aqueous conversion of [Hg(C3H4N2)(OH)(H2O)]⁺ (T-shaped, singlet, ligand bound by 1 ring N, protonated at ring N) to [Hg(C3H4N2)(OH)]⁺ (linear, singlet, ligand bound by 1 ring N, protonated at ring N), balanced by liquid water; ligand, in any protonation state: imidazole by PBE0-D3(BJ)/SMD//B3LYP-D4 with no outer waters (remark: not checked against measurements) → ΔG° at 25 °C -5.2 kJ/mol
oxygen vacancy near the SiO2/GaN(1-100) interface, depth 3.5 Å in a-SiO2 from interface 2, 2-fold Si-coordinated site, EF = EV(GaN), O2 molecule as reference by hybrid DFT (HSE06) (remark: one site in one model; not checked against measurements) → defect formation energy in charge state +2 1.84 eV, defect formation energy in charge state +1 4.48 eV, defect formation energy in charge state 0 6.02 eV
amorphous InGaZnO4 of low density (5.53 g/cm³), O atom (bonded to 2 In, 1 Ga and 1 Zn; 2.79 Å from the defect) at interstitial H (charge -1; as H on metal; nearest metals Zn at 1.6 Å, Zn at 2.0 Å, Zn at 2.6 Å, Ga at 3.1 Å and Ga at 3.2 Å) by HSE06 on r2SCAN geometries (remark: such values missed their lab check; a learned potential made the glass; usually not the lowest form at this charge) → ¹⁷O quadrupole coupling constant (C_Q) 1.83 MHz
BaAu (space group Pnma), r²SCAN geometry, b < c < a setting by hybrid DFT (HSE06) → Fermi velocity averaged over the Fermi surface 5.01 ×10⁵ m/s
the gas-phase reaction SeCl(SMe) → SeCl + SMe by CCSD(T)//PBE0-D3(BJ) (remark: not checked against measurements) → BDE at 298 K 234.4 kJ/mol
a-InGaZnO (In:Ga:Zn = 1:1:4), O atom (bonded to 4 Zn; to 1 In and 3 Zn without the defect; 2.78 Å from the defect) at interstitial H (charge -1; as a hydroxyl; nearest metals Zn at 2.2 Å, Zn at 2.7 Å, In at 2.7 Å, Zn at 2.7 Å and Zn at 2.8 Å) by DFT (r2SCAN) (remark: not checked against measurements; a learned potential made the glass; it may ionize in a larger cell; metals trap two of the electrons, and in HSE06 such forms are almost never as stable as charge +1; without the cell's charged background, about 0.2 eV higher per unit of positive charge; with the core hole its sign may differ) → O 1s BE shift (initial state only) vs. mean O BE of the defect-free film -0.38 eV, initial-state O 1s core-level binding energy shift relative to the same atom in the defect-free structure -0.34 eV
macedonite (lead titanate), Si_Pb defect, μi = μi(pure element) for every species by hybrid DFT (HSE06) (remark: not checked against measurements) → defect formation energy E^f for a mid-gap Fermi level -1.86 eV, thermodynamically stable charge state at EF = E_VBM + Eg/2 2 e, defect formation energy of the +2 charge state for EF at the valence band edge -5.01 eV
one Xe atom on free-standing monolayer h-BN with a six-atom hole (one ring) whose 6 rim atoms each carry one H by RPBE-D3(0) on r2SCAN+rVV10 geometries (remark: r2SCAN+rVV10 missed its lab check on the few such cases measured; partly strain, at r2SCAN+rVV10's lattice constant) → energy of the penetration transition state with respect to the free gas 2.54 eV, permeation barrier from the physisorbed state 2.69 eV
HfO2 (space group Pca21), vacancy of O, on the O site with 4 Hf neighbours at a mean 2.18 Å, net spin 0 μB at charge +2 and 1 μB at charge +1, in a metastable form at charge +1 by hybrid DFT (HSE06) (remark: such energies were too low in their lab check) → vertical luminescence energy for conduction-band electron capture, initial defect charge +2 0.85 eV, vertical photoionisation energy for electron release from charge state +1 3.73 eV, classical (Franck-Condon) emission energy for radiative hole capture at charge +1 2.36 eV, vertical absorption energy for exciting a valence band electron to the defect at charge +2 5.24 eV
free-standing (100) slab of polar orthorhombic (Pca21) ZrO2 with 6 cation layers, bulk P along [001], H2O surface density of 1 per 26 Å² on each of the two faces by r2SCAN+rVV10 (remark: not checked against measurements) → mean cation–anion bond length in cation layer 1 (numbered from the surface, average of the two faces) 2.118 Å, mean cation–anion bond length in cation layer 2 (numbered from the surface, average of the two faces) 2.140 Å, mean cation–anion bond length in cation layer 3 (numbered from the surface, average of the two faces) 2.145 Å
3C-SiC (space group F-43m), interstitial Fe, in the lowest form on its migration path by DFT (r2SCAN) (remark: not checked against measurements) → lowest eigenvalue of the elastic dipole tensor in charge state 0 (positive for lattice expansion) 11.8 eV, intermediate principal elastic dipole component, charge 0 (sign convention: positive = expansive) 14.5 eV, largest principal value of the elastic dipole tensor in charge state 0 (positive for lattice expansion) 14.5 eV
gaseous BH3(NH3), name: amminetrihydridoboron by ωB97M-V//ωB97X-D3(BJ) (remark: not checked against measurements) → vertical IE 10.68 eV, adiabatic ionisation potential (AIP) 9.14 eV
Ni5Al3 (space group Cmmm), Ni_i defect, a < b setting by PBEsol + defect scattering theory (remark: not checked against measurements; a host atom left its site as it relaxed) → orientationally averaged specific residual resistivity (dilute limit) 23.7 μΩ cm per at.%
bare TiN(100), ordered monolayer of the phosphonic acid C6H7O3P (R-PO(OH)2 → RPO3* + H2, R = phenyl), 3.74 molecules per nm², 1 per cell by rev-vdW-DF2 (remark: not checked against measurements) → average reaction energy per adsorbate (uncoated surface and gas as reference, negative = favourable) -2.99 eV, area-normalized reaction energy with respect to the uncoated substrate and the vapor (negative values favorable) -11.2 eV/nm², φ (uncoated substrate) 3.20 eV
dissociation step N2H4(ad) → 2 NH2(ad) on Ru(0001) initially covered with 1.9 × 10¹⁴ acac per cm², 1.59 nm² cell, acac: acetylacetonate by RPBE//rev-vdW-DF2 (remark: the clean surface's cell may differ in width) → ETS(covered) − ETS(clean), both relative to the gas phase -0.04 eV
elementary step HCOO* + * → CO2* + H* on Rh(111) by harmonic transition-state theory on r2SCAN+rVV10//rev-vdW-DF2 (remark: the same calculation in rev-vdW-DF2 missed its lab check on barriers; the slab's lower magnetic state isn't used) → 200 °C forward rate constant, log10(k/s⁻¹) 6.0, 300 °C forward rate constant, log10(k/s⁻¹) 7.2, 400 °C forward rate constant, log10(k/s⁻¹) 8.1, log10 of the backward rate constant in site⁻¹ s⁻¹ at 300 °C and unit coverages 6.0
zinc- and tantalum-codoped wurtzite AlN, with 8.33% and 4.17% of cation sites occupied, respectively, σ = 0, monodomain, single SQS configuration, Al42Zn4Ta2N48 by hybrid DFT (HSE06) (remark: not checked against measurements) → elastic stiffness coefficient c11 (Voigt notation) 375 GPa, elastic stiffness coefficient c12 (Voigt notation) 139 GPa, elastic stiffness coefficient c13 (Voigt notation) 114 GPa, elastic stiffness coefficient c33 (Voigt notation) 342 GPa, elastic stiffness coefficient c44 (Voigt notation) 112 GPa
a-InZnO (In:Zn = 1:1), In atom (bonded to 6 O; to 5 O without the defect; 3.20 Å from the defect) at interstitial H (charge -1; as H on metal; nearest metals Zn at 1.6 Å, In at 1.9 Å, Zn at 2.4 Å, Zn at 2.7 Å and In at 2.8 Å) by DFT (r2SCAN) (remark: not checked against measurements; a learned potential made the glass; usually not the lowest form at this charge; without the cell's charged background, about 0.2 eV higher per unit of positive charge; with the core hole its sign may differ) → In 1s BE shift (initial state only) vs. mean In BE of the defect-free film 0.12 eV, initial-state In 1s core-level binding energy shift relative to the same atom in the defect-free structure -0.14 eV
ordered In0.125Al0.875N (space group Cm), Er_Al defect, chemically ordered alloy, 2a site, 4 N neighbors, mean bond length 1.91 Å by DD-RSH-CAM → photoluminescence linewidth at 300 K for recombination of a conduction-band electron with the defect in charge state +1 0.53 eV
Mo(110), with half a layer of O in threefold hollows (2×1), O atom (bonded to H and O; donating an H bond to O) of intact adsorbed H2O2, coverage 0.89 per nm² by r2SCAN+rVV10 (remark: at best metastable, as a reacted form is lower) → d(O–H) 0.98 Å, length of the O–O bond 1.47 Å, hydrogen-bond distance from the donated H to the O acceptor 2.17 Å, perpendicular height above the outermost heavy atom of the adsorbate-free substrate 1.3 Å
antipolar orthorhombic (Pbca) HfO2 doped with 6.25 cat.% Nd, charge-compensated by oxygen vacancies on 1.56% of the O sites, relaxed lattice parameters and positions (zero stress), one Hf30Nd2O63 SQS, no configurational averaging by DFT (PBEsol) (remark: not checked against measurements) → energy relative to the polar orthorhombic Pca2_1 phase -10.1 meV per formula unit
a-Si3N4 slab terminated by NH2 (4.3 nm⁻²) and NH (4.3 nm⁻²), reaction N-[C2H6ClSi]* + Ru(EtCp)2 → N-Ru(EtCp)* + [C2H6ClSi]EtCp (Ru(EtCp)2 = bis(ethylcyclopentadienyl)ruthenium) at a full inhibitor layer of dichlorodimethylsilane (bound by SiMe2Cl2 + H* → SiC2H6Cl* + HCl; 2.6 per nm²), less one molecule per cell,, A = 1.16 nm² per cell by optB88-vdW//r2SCAN+rVV10 (remark: not checked against measurements; from a constrained structure, not a true saddle; its edge-sharing tetrahedra may be unusually reactive; one patch of a glass that a learned potential made; the slab has a lower form) → transition-state level, with the zero of energy at the separated reactants 4.80 eV, surface reaction barrier starting from the adsorbed state 5.95 eV
reaction O2* → 2 O* on Ir(111) precovered with 1.9 (MeCp) per nm², in-plane cell area 1.61 nm² by rev-vdW-DF2 (remark: this method missed its lab check on clean surfaces' barriers; the clean surface's cell may differ in width) → ETS(covered) − ETS(clean), both relative to the gas phase -0.21 eV
TiSi2 (titanium disilicide) (space group Fddd), vacancy-mediated migration of Pd, occupying the Si lattice site, associated with a missing Si atom, lattice constants in the order c > b > a by DFT (r2SCAN) (remark: this method missed its lab check; an upper bound) → diffusion activation energy at constant vacancy concentration 0.35 eV